First-principles data

The etch step (*Ge)2(*GeH)Ge(SH) + H2O(g) + H2O(g) → (*Ge)(*GeH)Ge(OH)(SH) + *GeH + H2O(g) (H2O breaking the Ge-Ge back bond, with a second H2O as the proton's relay) on Ge(100)-(2×1):H,SH in which every dimer carries one SH and one H and every SH sits on the same side of the row (at a site where one Ge atom starts bonded to S at 2.26, Ge at 2.45, Ge at 2.46, Ge at 2.50 Å, 1.28 nm² cell) was studied in r2SCAN+rVV10 (remark: not checked against measurements; a better way to the gas may need less), where its energy to desorb the gaseous product equals 0.56 eV.

Within PBEsol, W (space group Pm-3n) (A15 structure, in tension along [111], other stresses relaxed) is found to have a true tensile stress at 15% strain of 28.9 GPa, a true tensile stress at 17.5% strain of 29.1 GPa and a true tensile stress at 20% strain of 29.2 GPa.